Simulation summary

Calculations on the reactant complex of the gas-phase reaction Hf(CH3O)3Cp + Si(NH2)4 → Hf(CH3O)2(NH2)Cp + Si(NH2)3(OCH3) (singlet; second reactant: a molecular model of an amino group; surface modeled: silicon nitride) with ωB97X-D3(BJ) yield a Hf–O distance (bond broken in the reaction) of 2.08 Å, a Mayer bond order of the Hf–O bond broken in the reaction of 0.81, a Si–N distance (bond broken in the reaction) of 1.76 Å, a Mayer bond order of the Si–N bond broken in the reaction of 1.02, a Hf–N separation for the bond created by the reaction of 2.41 Å and a Hf-N Mayer bond order (bond formed by the reaction) of 0.36.

With r2SCAN, we obtain for an O atom (bonded to 2 In and 1 Zn; 2.96 Å from the defect) at an O vacancy holding two H (charge 0; as two H on metals; the missing O was bonded to 2 In, 1 Ga and 1 Zn; nearest metals In at 2.1 Å, Zn at 2.2 Å, Ga at 2.3 Å, In at 2.6 Å and Zn at 3.0 Å) in amorphous InGaZnO$_{4}$ (remark: such values missed their lab check; a learned potential made the glass) a nuclear quadrupole coupling constant C_Q of ¹⁷O of 5.26 MHz and a quadrupolar asymmetry parameter η$_{Q}$ of 0.30.

Calculations on an O atom (bonded to 1 In, 1 Ga and 2 Zn at 1.83 to 2.24 Å) in amorphous In-Ga-Zn oxide (In:Ga:Zn = 5:1:6) (defect-free, quenched sample 1) with r2SCAN (remark: such values missed their lab check; a learned potential made the glass) yield a nuclear quadrupole coupling constant C_Q of ¹⁷O of -2.04 MHz and a quadrupolar asymmetry parameter η$_{Q}$ of 0.55.

With r2SCAN+rVV10, we obtain for trichloro(cyclopentadienyl)hafnium adsorbed on H/Si(100)-(2×1) at one H per dimer atom (A = 1.18 nm² per cell) a shortest Hf–H distance between the molecule and the surface (Hf in the molecule, H in the surface) of 3.00 Å.

Calculations on the gas-phase dissociative electron attachment e⁻ + AlMe2(NMe2) → AlMe2⁻ + NMe2 with ωB97M-V//ωB97X-D3(BJ) (remark: not checked against measurements) yield an E$_{th}$ (thermochemical, 0 K) of 3.22 eV.

Calculations on SiH3(NMe2) adsorbed on amorphous HfO2 with 6.7 F per nm² (molecular adsorption, coverage 0.84 nm⁻²) with rev-vdW-DF2//r2SCAN+rVV10 (remark: not checked against measurements; one small patch, and a learned potential made the glass; the surface is metastable, as it has a lower form) yield an energy of adsorption, negative when adsorption is favorable of -1.13 eV.

With HSE06, we obtain for a Ga$_{i}$ center in 3C-gallium phosphide (charge +2, spin 1/2, about Td symmetry, nucleus: Ga with 4 P at 2.34 to 2.45 Å, 4.86 Å from the atom with the most spin, mean of 4 alike) (remark: the isotropic part lacks core polarization) a gallium-69 contact hyperfine constant of 175 MHz and a dipolar hyperfine coupling T(⁶⁹Ga) (A∥ = A$_{iso}$ + 2T) of 17.7 MHz.

With r2SCAN, we obtain for gadolinium-doped Hf$_{0.5}$Zr$_{0.5}$O$_{2}$ in the polar Pca2_1 phase, Gd on 6.25% of cation sites with compensating V_O on 1.56% of O sites ((111) film, +3% biaxial strain, Hf$_{15}$Zr$_{15}$Gd$_{2}$O$_{63}$ SQS cell, homogeneous polarization switching via the tetragonal phase) (remark: not checked against measurements) an energy barrier for polarization reversal of 15.4 meV per formula unit, an energy of the polarization-reversed state with respect to the starting state, for a fixed dopant arrangement of 10.0 meV per formula unit and a switched charge density along c divided by two (P$_{s}$) of 33.1 μC/cm2.

Calculations on the F$_{O}$–F$_{O}$ center in low quartz (silica) (charge -1, spin 1/2, about C1 symmetry, nucleus: Si with 4 O at 1.58 to 1.63 Å, 3.14 Å from the atom with the most spin) with HSE06 (remark: this charge is never the stable one) yield a net unpaired spin inside the atomic Voronoi polyhedron of 0.009 electrons, an integrated s spin density inside the atomic PAW sphere of 0.003 electrons, a p-projected spin magnetization within the atom's PAW sphere of 0.004 electrons and a d-orbital spin population in the atom's PAW sphere of 0.002 electrons.

Calculations on the Ti + In system (two neutral atoms in free space) (lowest-energy spin-unrestricted solution found) with scalar-relativistic LDA (remark: unlike r2SCAN's) yield a net unpaired electron count at an internuclear distance of 0.6 Å of 1, a net unpaired electron count at an internuclear distance of 1.5 Å of 3 and a net unpaired electron count at an internuclear distance of 1.8 Å of 1.

With HSE06, we obtain for wurtzite AlN with Ca on 16.7% of the cation sites and V on 8.33% of the cation sites (stress-free, one quasi-random Al36Ca8V4N48 cell) (remark: not checked against measurements) an a-axis lattice parameter of 3.219 Å and a c-axis length of 5.098 Å.

With LDA on r2SCAN+rVV10 geometries, we obtain for the Zr_Hf defect at the head-to-tail 90° (011) domain wall in Pca21 HfO$_{2}$ (twin variants related by b↔c under (a,c,b), charge q = 0, defect site (0, 0, 0) referred to the nonpolar parent cell, one defect for every 74 Å² of wall) (remark: not checked against measurements) a defect-to-DW binding energy (positive means attraction) of 0.003 eV and an abs(ΔE) between the two domains of 0.000 eV.